Computed values

Crystal; Symmetry; System; Functional; Remark; Conduction-band effective mass [m₀]
chalcopyrite MgSiAs2; I-42d; -; mBJ; -; 0.38
trigonal ordered Ga0.125Al0.875N; P3m1; at 3 GPa; PBE; -; 0.32
triclinic GaAl2BN4; P1; -; mBJ; doubtful: the cells may differ in a second way, such as a distortion that only some of them made, so their differences needn't come from the stated change; 0.49
rhombohedral Hf3Si3N8; R3; -; vdW-DF-cx; -; 1.06